Q: What does r2SCAN give for the complex formed by a substitutional Hf impurity at the Zr site and a substitutional La impurity at the Zr site (Hf(Zr)–La(Zr)) in monoclinic ZrO2 (q = -1)?
A: The QTAIM charge of a single O atom 1.0 Å away from the defect centre is -1.35 e, the QTAIM charge of a single O atom 2.1 Å away from the defect centre is -1.31 e, the QTAIM charge of a single O atom 2.4 Å away from the defect centre is -1.31 e, the QTAIM charge of a single O atom 2.5 Å away from the defect centre is -1.30 e, the QTAIM charge of a single O atom 2.8 Å away from the defect centre is -1.36 e and the average Bader charge of 2 O atoms 3.0 Å from the defect center is -1.35 e.

Q: What does r2SCAN give for the complex formed by a substitutional Ge impurity at the Ga site and a substitutional Mg impurity at the Ga site (Ge(Ga)–Mg(Ga)) in β-Ga2O3 (0 charge state, on two gallium sites, the first with 4 oxygen neighbors at 1.84–1.87 Å, the second with 6 at 1.94–2.07 Å)?
A: The QTAIM charge of a single O atom 1.0 Å away from the defect centre is -1.32 e, the QTAIM charge of a single O atom 2.1 Å away from the defect centre is -1.29 e, the QTAIM charge of a single O atom 2.3 Å away from the defect centre is -1.34 e, the QTAIM charge of a single O atom 2.4 Å away from the defect centre is -1.34 e, the Bader charge of one Ga atom 2.7 Å from the defect center (lower value of the 2 types at that distance) is 1.90 e and the Bader charge of one Ga atom 2.7 Å from the defect center (higher value of the 2 types at that distance) is 2.00 e.